[HSE] Li₂Tl₂STe₃ (C2), +1% biaxial strain in (001), no Poisson relaxation: calculated bandgap = 1.33 eV
[r²SCAN] Sc₂Se₂Te (Immm): calculated bandgap = 1.00 eV
[HSE] AgAuCuTaTe4 (P222): calculated bandgap = 1.64 eV
[r²SCAN] Ag₂CuGaF₆ (C2/m): calculated bandgap = 1.56 eV